| Compound | Space group | System | Functional | Remark | Result |
|---|---|---|---|---|---|
| ordered Zr3In0.25Al0.75 | #123 | - | r2SCAN | - | ωp 3.4 eV; rms Fermi velocity 0.38 ×10⁶ m/s; sum of the spin-up and spin-down DOS at the Fermi energy 0.68 per eV per atom; electron–phonon mass-enhancement parameter λ 0.45; λtr 0.45; phonon energy ħω where cumulative λtr(ω) reaches λtr/2 16 meV |
| Zn3(AsO4)2·4H2O | P-1 | holes | r2SCAN+SOC | The holes are so heavy that they may hop rather than move in bands, which the calculation assumes | maximum power factor divided by relaxation time at 300 K 12 ×10¹⁰ W/(m K² s); maximum power factor divided by relaxation time at 600 K 14 ×10¹⁰ W/(m K² s); maximum power factor divided by relaxation time at 900 K 14 ×10¹⁰ W/(m K² s) |